Formula, Space group, System, Theory, Remark, Result
PtCoSi2, Pmc21, -, GGA-PBE, -, DOS near EF (about ±0.4 eV) 0.264 states/eV per atom
BeBrCl, Ima2, 1 + 1 superlattice, r2SCAN+rVV10, -, calculated band gap Eg 6.32 eV
In2SeS, -, "2D sheet, bilayer, parallel stacking, Se over S", PET-OMAD-S+D3(BJ) (machine-learned potential), -, bilayer binding energy 0.301 J/m²
InGaSSe, -, sheet, r2SCAN+D3(BJ), -, calculated smallest valence-to-conduction band gap at the same k-point 2.416 eV
Th2N2BrCl, P4mm, superlattice with a 1 + 1 repeat, r²SCAN, doubtful, directionally averaged hole effective mass (harmonic mean) 1.069 m_e
molybdenum(IV) telluride, -, "2D sheet, two monolayers stacked with a 180° twist, tellurium above molybdenum", HSE, -, conduction band minimum below the vacuum level 3.74 eV
PbSnSTe, P4/mmm, -, DFT-LDA, -, V/N 28.3 A^3/atom
Ti4AlInN2, P-6m2, superlattice with a 1 + 1 repeat, PET-MAD-S 1.6 (machine-learned potential), -, K0 138 GPa